Calculated properties

Compound; Symmetry; Case; Method; Remark; Result
D022 InPd₃; -; point defect Mg_In, site fraction 1/8; PBEsol+DMFT; -; "largest lasting moment of a d shell in the paramagnet 0.026 μB; largest instantaneous moment of a d shell 0.686 μB"
GeHfV; #129; -; PBEsol+DMFT; -; "largest lasting moment of a d shell in the paramagnet 0.182 μB; largest instantaneous moment of a d shell 1.849 μB; mass enhancement of the quasiparticles 1.213"
MnSe; #129; -; PBEsol+DMFT; -; "largest lasting moment of a d shell in the paramagnet 4.052 μB; largest instantaneous moment of a d shell 4.144 μB"
TiZn(101) surface; #123; 4.5 Å slab; PBEsol+DMFT; -; "largest lasting moment of a d shell in the paramagnet 0.646 μB; largest instantaneous moment of a d shell 1.848 μB; mass enhancement of the quasiparticles 1.518"
NbAl2Co; Fmmm; -; PBEsol+DMFT; -; "largest lasting moment of a d shell in the paramagnet 0.571 μB; largest instantaneous moment of a d shell 1.767 μB; mass enhancement of the quasiparticles 1.533"
Fe4GaAl5; P4/mmm; -; PBEsol+DMFT; -; "largest lasting moment of a d shell in the paramagnet 0.648 μB; largest instantaneous moment of a d shell 1.752 μB; mass enhancement of the quasiparticles 1.712"
CuF₆Y; #148; neutral point defect Oᵢ, 32-atom simulation cell; PBEsol+DMFT; -; "largest lasting moment of a d shell in the paramagnet 1.798 μB; largest instantaneous moment of a d shell 1.845 μB"
Cu₂FeRh(100) surface; #119; 3.7 Å slab; PBEsol+DMFT; -; "largest lasting moment of a d shell in the paramagnet 2.828 μB; largest instantaneous moment of a d shell 2.959 μB"
Fe₁₁Ge₅; #221; neutral point defect Fe_Ge (site 2 of 3), 32-atom simulation cell; PBEsol+DMFT; -; "largest lasting moment of a d shell in the paramagnet 2.555 μB; largest instantaneous moment of a d shell 2.786 μB"
CNTiV; #160; point defect P_N (next to 6 Ti), site fraction 1/8; PBEsol+DMFT; -; "largest lasting moment of a d shell in the paramagnet 0.240 μB; largest instantaneous moment of a d shell 1.780 μB"
La2MnNiO6; P21/c; -; PBEsol+DMFT; -; "largest lasting moment of a d shell in the paramagnet 2.950 μB; largest instantaneous moment of a d shell 3.143 μB"
Co₆CuPd; #38; -; PBEsol+DMFT; -; "largest lasting moment of a d shell in the paramagnet 1.076 μB; largest instantaneous moment of a d shell 1.691 μB; mass enhancement of the quasiparticles 2.905"
D022 Pd₃V(100) surface; -; 3.8 Å slab; PBEsol+DMFT; not the ground state; "largest lasting moment of a d shell in the paramagnet 1.862 μB; largest instantaneous moment of a d shell 2.488 μB; mass enhancement of the quasiparticles 2.459"
HfSe₈TiV₂; #12; atomically thin sheet, 1 ML; PBEsol+DMFT; -; "largest lasting moment of a d shell in the paramagnet 1.009 μB; largest instantaneous moment of a d shell 1.998 μB; mass enhancement of the quasiparticles 1.886"
TiW5Al2; P-4m2; -; PBEsol+DMFT; -; "largest lasting moment of a d shell in the paramagnet 0.088 μB; largest instantaneous moment of a d shell 1.598 μB; mass enhancement of the quasiparticles 1.035"
B₂Mn₂Zr(100) surface; #139; 6.7 Å slab; PBEsol+DMFT; -; "largest lasting moment of a d shell in the paramagnet 3.326 μB; largest instantaneous moment of a d shell 3.523 μB"
BaNi4O8; R-3m; Sn substituting for Ni (site 1 of 2), 1 in 8; PBEsol+DMFT; -; "largest lasting moment of a d shell in the paramagnet 0.980 μB; largest instantaneous moment of a d shell 1.369 μB"
C₂Hf₂NTi; #156; point defect Se_C (next to 3 Hf and 3 Ti), site fraction 1/8; PBEsol+DMFT; -; "largest lasting moment of a d shell in the paramagnet 0.185 μB; largest instantaneous moment of a d shell 1.521 μB"
orthorhombic Cu₂S₄SiZn; -; point defect Ni_Zn, site fraction 1/4; PBEsol+DMFT; -; "largest lasting moment of a d shell in the paramagnet 0.868 μB; largest instantaneous moment of a d shell 1.028 μB"
Rh₃Sn; #221; -; PBEsol+DMFT; -; "largest lasting moment of a d shell in the paramagnet 0.090 μB; largest instantaneous moment of a d shell 1.231 μB"
CrTi2Te4; C2/m; (110) surface, 7.2 Å film; PBEsol+DMFT; -; "largest lasting moment of a d shell in the paramagnet 4.058 μB; largest instantaneous moment of a d shell 4.180 μB"
Ca₂NNiPt; #123; neutral point defect Ca_Pt, 30-atom simulation cell; PBEsol+DMFT; -; "largest lasting moment of a d shell in the paramagnet 0.153 μB; largest instantaneous moment of a d shell 0.928 μB"
CrH₆Sc₂(111) surface; #225; 3.7 Å slab; PBEsol+DMFT; -; "largest lasting moment of a d shell in the paramagnet 0.060 μB; largest instantaneous moment of a d shell 1.639 μB"
zinc-blende HgTe; -; point defect Mn_Hg, site fraction 1/16; PBEsol+DMFT; -; "largest lasting moment of a d shell in the paramagnet 4.794 μB; largest instantaneous moment of a d shell 4.817 μB"
O1-NiO2; P-3m1; -; PBEsol+DMFT; -; "largest lasting moment of a d shell in the paramagnet 0.000 μB; largest instantaneous moment of a d shell 1.198 μB"
FeMg₂O₆Ta; #146; -; PBEsol+DMFT; not the ground state; "largest lasting moment of a d shell in the paramagnet 4.712 μB; largest instantaneous moment of a d shell 4.739 μB"
CrNi3S4; P-43m; neutral B interstitial, 32-atom cell; PBEsol+DMFT; -; "largest lasting moment of a d shell in the paramagnet 0.239 μB; largest instantaneous moment of a d shell 1.920 μB"
Pt₆VZr; #123; neutral point defect Vac_Zr, 32-atom simulation cell; PBEsol+DMFT; -; "largest lasting moment of a d shell in the paramagnet 1.119 μB; largest instantaneous moment of a d shell 2.127 μB"
CuFePt(100) surface; #44; 4.0 Å slab; PBEsol+DMFT; -; "largest lasting moment of a d shell in the paramagnet 2.887 μB; largest instantaneous moment of a d shell 2.991 μB"
AuCuNi₂; #99; -; PBEsol+DMFT; -; "largest lasting moment of a d shell in the paramagnet 0.358 μB; largest instantaneous moment of a d shell 1.022 μB"
FePt₃(100) surface; #139; 3.9 Å slab; PBEsol+DMFT; -; "largest lasting moment of a d shell in the paramagnet 3.016 μB; largest instantaneous moment of a d shell 3.125 μB"
CoRh₃; #194; neutral point defect V_Co, 24-atom simulation cell; PBEsol+DMFT; -; "largest lasting moment of a d shell in the paramagnet 1.151 μB; largest instantaneous moment of a d shell 1.801 μB"